Simulation summary

r2SCAN with HSE06 band edges predicts that crystalline Al3V deposited on a-Al2O3, with 7 interfacial O atoms per nm² (remark: a learned potential made the glass; doubtful) has a hole barrier of 4.733 eV. r2SCAN+rVV10 with HSE06 band edges predicts that Pbcn CaB2O4(001) on top of F-43m TiPtGe(110) has a valence offset (film less substrate) of -3.43 eV and a conduction offset (film less substrate) of 2.29 eV. r2SCAN+rVV10 gives Cr(110) on BN(110) (zinc blende structure) (remark: this method failed its lab check) a work of separation of 2.85 J/m², a work of adhesion (at most twice the metal's surface energy) of 2.85 J/m² and a contact angle of 95 degrees. r2SCAN+rVV10 gives P-6m2 MoP(10-11) deposited on Fd-3m MgCu2(111) a work of separation of 3.32 J/m², a shortest distance across of 2.26 Å and a contact potential of -0.22 eV. r2SCAN+rVV10 gives I-42d AgInS2(110) deposited on Cmcm DyCl3(010) a work of separation of 0.18 J/m², a shortest distance across of 3.37 Å and an interface dipole of 0.23 eV. HSE06 + spin-orbit coupling predicts that the Al0.25Ga0.75N/In0.25Al0.3125Ga0.4375N heterojunction, strained to GaN (0001) has an electron barrier from the first layer into the second of -0.608 eV, a calculated first layer's gap of 3.683 eV and a calculated second layer's gap of 2.904 eV. r2SCAN with HSE06's opening gives amorphous SiO2/largely crystalline HfO2 with an oxide layer of 50% Nb and 50% Sn (remark: a learned potential made the glass) a calculated slab gap of 3.865 eV. DFT-r2SCAN gives PdCu3/4H-SiC(000-1) an interface energy of 1.16 J/m². r2SCAN+rVV10 predicts that R-3c Ni3C(10-14) deposited on P2_1/m MoTe2(001) has a work of separation of 1.71 J/m², a shortest distance across of 2.38 Å and a contact potential of -0.46 eV. r2SCAN+rVV10 with HSE06 band edges predicts that Pnma PtSi(100) on Fd-3m Ge(111) (remark: this method failed a lab check: a barrier's change between two metals on one substrate) has an electron barrier of 0.81 eV and a hole barrier of -0.14 eV. DFT-r2SCAN gives V3Pd on Si(001) an interface energy of 0.44 J/m². r2SCAN+rVV10 with HSE06 band edges gives Pm-3m Sr3SnO(110) on Fm-3m SnF3(110) (remark: this method failed a lab check: a barrier's change between two metals on one substrate) an electron barrier of 0.44 eV and a hole barrier of 3.53 eV.